Computed values

Ni2CuSn (Cmcm), (001) surface, 6.5 Å film | DFT-LDA | E_vac − EF: 4.9 eV
K, (110) thin film, ≈11 Å thick, K → Mg substitution at the outermost K sites | DFT (PBE) | E_vac − EF: 3.1 eV